DFT results

crystal & symmetry & system & theory & remark & result \\
\hline
Ba$_6$ZrSnO$_2$ & P4/mmm, #123 & +1% uniaxial strain along [001] & LDA & - & density of states N(E) averaged over approximately E$_F$ ± 0.2 eV 1.155 states/eV per atom; E$_{strained}$ − E$_{unstrained}$ 0.379 meV/atom; σ (uniaxial, tension positive) 0.515 GPa \\
Ge2C3 & R-3m & - & rev-vdW-DF2 & - & density of states N(E) averaged over approximately E$_F$ ± 0.2 eV 0.160 states/eV per atom \\
BiPd & R-3m & - & WC & - & density of states N(E) averaged over approximately E$_F$ ± 0.2 eV 0.461 states/eV per atom; mean Fermi speed 8.947 10⁵ m/s \\
Pd3AuBiSn & P3m1 & - & RPBE & - & density of states N(E) averaged over approximately E$_F$ ± 0.2 eV 0.511 states/eV per atom \\
SrBi & Cmcm, #63 & at 3 GPa & PBEsol & - & density of states N(E) averaged over approximately E$_F$ ± 0.2 eV 0.663 states/eV per atom; mean Fermi speed 4.488 10⁵ m/s \\
WMoN2 & P3m1 & -4.5% biaxial strain in the (0001) plane, other dimensions held & r2SCAN & - & density of states N(E) averaged over approximately E$_F$ ± 0.2 eV 0.543 states/eV per atom \\
Ti$_4$CN$_3$ & Pmmm, #47 & - & PBE & - & density of states N(E) averaged over approximately E$_F$ ± 0.2 eV 0.391 states/eV per atom \\
Ba$_2$FeTaO$_6$ & P4/mmm, #123 & - & LDA+U & not the ground state & density of states N(E) averaged over approximately E$_F$ ± 0.2 eV 0.037 states/eV per atom; near-E$_F$ spin polarization 3.55 %; largest single-site spin moment (m$_{max}$) 4.162 Bohr magnetons \\